[DFT (r2SCAN)] amorphous multicomponent oxide with In, Ga and Zn cations in a mole ratio of 1:3:2, O atom (bonded to 1 In and 2 Ga; 2.69 Å from the defect) at interstitial H (charge -1; as a hydroxyl; nearest metals Zn at 2.5 Å, In at 2.7 Å, Ga at 2.8 Å, In at 2.8 Å and In at 3.0 Å) (remark: such values missed their lab check; a learned potential made the glass; metals trap two of the electrons, and in HSE06 such forms are almost never as stable as charge +1; includes a lasting rearrangement of the glass): quadrupole coupling C_Q of ¹⁷O = 4.18 MHz, field-gradient asymmetry η = 0.60
[DFT (PBEsol)] the (212) twin boundary in rutile SnO2 (remark: not checked against measurements): work of separation = 2.32 J/m²
[DFT (r2SCAN)] interstitial H in amorphous In-Ga-Zn oxide (In:Ga:Zn = 3:1:1), charge +1, as a hydroxyl whose O is bonded to In at 2.10 Å, In at 2.11 Å, In at 2.25 Å, with the next O 1.72 Å from H (remark: a learned potential made the glass; this method's wavenumbers just missed their lab check): harmonic O-H stretch wavenumber = 3220 cm-1, O-H bond length = 0.991 Å, Bader charge of H = 0.62 e
[PBE0-D3(BJ)] the gas-phase reaction InH2(NEt2) → InH(NEt2) + H: In-H distance to the leaving ligand in the reactant = 1.719 Å, total Wiberg-Mayer bond order to the leaving ligand = 0.93, relaxed force constant of the bond that breaks = 191 N/m, Bader charge on the leaving ligand in the reactant = -0.36 e, electronic dissociation energy to unrelaxed fragments = 305 kJ/mol
[DFT (r2SCAN)] a-InGaZnO4 obtained at a quenching rate of 3 K ps⁻¹, O atom (bonded to 1 In, 1 Ga and 2 Zn; 2.85 Å from the defect) at an O vacancy (charge +2; the missing O was bonded to 3 Ga; nearest metals Ga at 1.7 Å, Ga at 2.1 Å, Ga at 2.7 Å, Ga at 2.7 Å and In at 3.3 Å) (remark: such values missed their lab check; a learned potential made the glass; includes a lasting rearrangement of the glass): quadrupole coupling C_Q of ¹⁷O = -2.62 MHz, field-gradient asymmetry η = 0.48
[optB88-vdW//rev-vdW-DF2] cyclo[CCCH(O)CHCH]* → CHCHCCCHO* on Mo(321) (remark: not checked against measurements): reaction energy (each species adsorbed separately) = -0.40 eV
[rev-vdW-DF2//r2SCAN+rVV10] clean (110) facet of W, reaction [C2H3O2]* + Mo(cht)(CO)3 → [C2H3O2]Mo(cht)(CO)2* + CO (Mo(cht)(CO)3 = tricarbonyl(cycloheptatriene)molybdenum) at a full inhibitor layer of acetic acid (bound by AcOH → C2H3O2* + ½ H2; 7.4 per nm²), in-plane cell area 1.48 nm² (remark: not checked against measurements; an unconfirmed saddle): transition-state energy (relative to the separated reactants) = 1.38 eV, activation barrier (from the adsorbed state) = 1.95 eV
[HSE06 on r2SCAN+rVV10 geometries] B-doped rocksalt Ga0.75Sc0.25N with 12.5% of the cation sites substituted, 0 GPa, Ga30Sc12B6N48 quasirandom supercell, single configuration (remark: the same calculation in r2SCAN+rVV10 missed its lab check): energy relative to the wurtzite phase = 460.1 meV per formula unit
[ωB97M-V/SMD//B3LYP-D4] second transition state in the aqueous cleavage of the Sn-O bond of Sn(OH)3-OGa(OH)2(H2O) (a cluster model of an oxide of In, Ga, Zn or Sn, such as IGZO or ITO) by F⁻, 3 further explicit waters, etchant at 1 mol/L, a path on which the metal first binds the new group; at this point: Sn-O breaks: Sn-O Wiberg bond order (bond to the leaving group) = 0.06, intrinsic atomic orbital charge on the central Sn = 1.98 e, intrinsic atomic orbital charge on the leaving O = -0.93 e
[r2SCAN+rVV10] Ti(OiPr)4 adsorbed on hydroxylated α-Al2O3(0001), with 15.3 bridging OH per nm², undissociated, 0.73 molecules/nm²: deformation energy of the surface = 0.29 eV, deformation energy of the adsorbate = 0.54 eV, interaction energy of the deformed adsorbate and surface = -2.49 eV, nonlocal dispersion term of the adsorption energy = -0.93 eV
[PW6B95-D3(BJ)//ωB97X-D3(BJ)] product complex of the gas-phase protolysis Ru(EtCp)(dmpd) + N2H4 → Ru(NH2NH)(EtCp) + Hdmpd, singlet; Hdmpd: 2,4-dimethyl-1,3-pentadiene, dmpd: 2,4-dimethylpentadienyl (remark: not checked against measurements): enthalpy at 298 K relative to the separated reactants = 47.3 kJ/mol
[B2GP-PLYP-D3(BJ)//ωB97X-D3(BJ)] CI2 + H⁺ + 2e⁻ channel in the electron ionization of gas-phase CHI2 (remark: not checked against measurements): thermochemical threshold energy at 0 K = 17.43 eV
[transition-state theory on optB88-vdW//r2SCAN+rVV10] bare TiN(100), reaction MoO2Cl2 → MoO2Cl* + Cl* at a full inhibitor layer of 3-hexyne (bound by hexyne → C6H9* + ½ H2; 2.8 per nm²), less one molecule per cell,, 1.78 nm² cell, gas at 10 Pa (remark: not checked against measurements; its electronic state is in doubt; the product can fall back, so it assumes a further step that takes 1 s; with estimated vibrations): log10 of the net rate per site in s⁻¹, ignoring competing reactions (250 °C) = -5.6, log10 of the net rate per site in s⁻¹, ignoring competing reactions (400 °C) = -4.1, log10 of the net rate per site in s⁻¹, ignoring competing reactions (550 °C) = -3.2
[HSE06+D3(BJ)//r2SCAN+rVV10] a 4-atom W cluster on monolayer WS2, unreacted with the surface (remark: the same calculation in r2SCAN+rVV10 missed its lab check; rests on an intact structure that is metastable against reacting with the surface): energy of the heaped or upright form less the flat-lying form = -1.00 eV
[binary-encounter-Bethe (BEB) theory on Hartree-Fock orbitals with an ωB97M-V threshold] gaseous AlMe(NMe3), name: methyl(trimethylamine)aluminium (remark: not checked against measurements): total electron-impact ionization cross section at 50 eV = 17.1 Å², total electron-impact ionization cross section at 70 eV = 17.5 Å², total electron-impact ionization cross section at 100 eV = 16.6 Å², total electron-impact ionization cross section at 200 eV = 12.8 Å², total electron-impact ionization cross section at 500 eV = 7.32 Å², total electron-impact ionization cross section at 1000 eV = 4.40 Å²
[transition-state theory on ωB97M-V//r2SCAN+rVV10] amorphous HfO2 film surface with an areal OH density of 6.7/nm², reaction ZrCl4 → ZrCl3* + Cl*, cell footprint 1.19 nm², gas pressure set to 10 Pa (remark: r2SCAN+rVV10 missed its lab check on sticking probabilities; includes a surface proton's move; one patch of a glass that a learned potential made): log10 of the rate constant of the reaction from the adsorbed state in s⁻¹ (250 °C) = 4.7
[HISS] singly coordinated O bonded to one Al near the a-Al2O3/monolayer MoS2 interface, depth in a-Al2O3 = 0.3 Å, relative to interface 2 (remark: one site in one model; a nearby site is lower; a lower state of another sort isn't counted; includes a wider rearrangement of the stack; not converged with the cell's size; the same calculation in HSE06 missed its lab check): transition level above valence band of monolayer MoS2 (+1/-1) = 1.67 eV
[transition-state theory on rev-vdW-DF2//r2SCAN+rVV10] amorphous SiO2 film surface with an areal OH density of 4.1/nm², (3-aminopropyl)triethoxysilane adsorbed, in-plane cell area 1.45 nm² (remark: not checked against measurements; one patch of a glass that a learned potential made; the slab has a lower form): Arrhenius activation energy of molecular desorption (250 °C) = 1.57 eV, log10 of the rate constant of molecular desorption in s⁻¹ (150 °C) = 2.9, log10 of the rate constant of molecular desorption in s⁻¹ (250 °C) = 6.5, log10 of the rate constant of molecular desorption in s⁻¹ (350 °C) = 8.9, log10 of the rate constant of molecular desorption in s⁻¹ (450 °C) = 10.6
[r2SCAN+rVV10] Sr-substituted wurtzite ZnO (33.3% cation-site substitution), unstressed, one Zn32Sr16O48 SQS, uniform polarity inversion across the flat-layer hexagonal state: volume per cation site (at the transition state) = 27.73 Å³, c/a ratio (at the transition state) = 1.345, calculated band gap (at the transition state) = 1.8 eV
[harmonic transition-state theory on RPBE//rev-vdW-DF2] dissociation of adsorbed Si2Cl6 into SiCl2SiCl3* and Cl* on Si-terminated t-MoSi2(112) (tetragonal) (remark: the saddle is mainly another motion than the bond's breaking; the reactant is unbound in this method, so this means little): log10 of the forward rate constant in s⁻¹ (200 °C) = 3.8, log10 of the forward rate constant in s⁻¹ (300 °C) = 5.2, log10 of the forward rate constant in s⁻¹ (400 °C) = 6.3
[PBE0-D3(BJ)//ωB97X-D3(BJ)] the gas-phase ion-pair formation e⁻ + Cu(acac)(N2) → Cu(acac)⁻ + N2⁺ + e⁻, acac: acetylacetonato (remark: not checked against measurements): thermochemical threshold energy at 0 K = 16.15 eV
[ωB97M-V//ωB97X-D3(BJ)] gaseous YI, name: yttrium monoiodide: Y 4d share of the extra electron's orbital in the relaxed anion = 79 %, share of the extra electron's orbital in the relaxed anion that lies outside the free atoms' occupied shells = 21 %, root-mean-square radius of the extra electron's orbital in the relaxed anion = 1.7 Å
[DFT (r2SCAN)] amorphous In-Ga-Zn oxide (In:Ga:Zn = 1:3:6), O atom (bonded to 1 Ga and 2 Zn; 3.41 Å from the defect) at interstitial H (charge -1; as H on metal; nearest metals Zn at 1.6 Å, Zn at 1.6 Å, In at 2.7 Å, Zn at 3.1 Å and Zn at 3.2 Å) (remark: not checked against measurements; a learned potential made the glass; usually not the lowest form at this charge; includes a lasting rearrangement of the glass; without the cell's charged background, about 0.2 eV higher per unit of positive charge; with the core hole its sign may differ): initial-state O 1s binding-energy shift (relative to its element's mean in the defect-free film) = -0.32 eV, initial-state O 1s binding-energy shift (relative to the same atom without the defect) = -0.07 eV
[transition-state theory on r2SCAN+rVV10] bare Ru(0001), tetrakis(tert-butoxo)hafnium adsorbed on a full inhibitor layer of aniline (bound by aniline → C6H6N* + ½ H2; 1.9 per nm²), less one molecule per cell,, 1.57 nm² cell, gas at 10 Pa (remark: not checked against measurements; with estimated vibrations): log10 of the equilibrium fractional coverage by the intact molecule, ignoring reactions (250 °C) = -0.3